* trigonal cesium strontium gallium fluoride CsSrGaF6 (P312): r2SCAN meta-GGA F 2p PDOS per atom integrated over occupied states 5.7, F 2p-band center vs. VBM (occupied states) -0.96 eV